Calculated properties

Crystal & Case & Method & Remark & Core-level S 2p3/2 binding-energy shift (relative to S bonded to H and C in gaseous PhSH, after adding the adsorbate-free surface's work function) [eV] & Initial-state part of the S 2p3/2 shift (relative to S bonded to H and C in gaseous PhSH, after adding the adsorbate-free surface's work function) [eV] & Final-state (screening) part of the S 2p3/2 shift (relative to S bonded to H and C in gaseous PhSH, after adding the adsorbate-free surface's work function) [eV] \\
\hline
O(2×2)/Ru(0001) surface with hcp-site O at 1/4 ML coverage & S atom (bonded to H and C, and to Ru of the surface; donating an H bond to O) of intact adsorbed PhSH, θ = 0.99 nm⁻² & r2SCAN ΔSCF on r2SCAN+rVV10 geometries & not checked against measurements; at best metastable, as a reacted form is lower & -0.66 & 1.95 & -2.61 \\